DFT results

* MnFe2O4 in Fd-3m: PBEsol lattice parameter along the a axis 8.134 Å, ρ 5.692 g/cm3, average nearest-neighbor distance 1.935 Å; vs experiment: a = 8.5 Å, density 5 g/cm³ (spinel, 293 K)
* AuCuSn2 in P-3m1, under uniaxial strain of -1.2% in the [0001] direction: PBEsol wavenumber of the lowest-lying optical phonon at the Brillouin zone centre (negative if imaginary) 82.50 cm⁻¹
* BiSbSeTe2 in C2/m, under biaxial strain of -3% in the (100) plane: PBE+D3(BJ) maximum distance from Te to its first-shell neighbors 3.041 Å, strain perpendicular to the (100) plane 3.375 %
* ZrGeO4 in P-4m2: PBEsol average electron effective mass 0.24 m_0
* Sr2OsO2S2 in Imm2: vdW-DF-C09 formation energy per atom -1.8 eV atom⁻¹
* PtRuGeSi in Pmc21: PBE (remark: doubtful) electronic density of states near the Fermi level (within about 0.2 eV) 0.115 states/eV per atom
* GeCl2, 2D sheet: r2SCAN (remark: without LO-TO splitting) maximum zone-center phonon frequency (no LO-TO splitting) 267 cm⁻¹
* NiClI, 2D sheet, -1% in-plane biaxial strain: HSE03 largest atomic spin magnetic moment 1.489 μB